DFT results

formula & space group & theory & largest sphere-integrated V moment magnitude [Bohr magnetons] \\
\hline
Br4 Cl2 Tl2 V1 & C2/m, No. 12 & DFT-HSE06 & 0.96 \\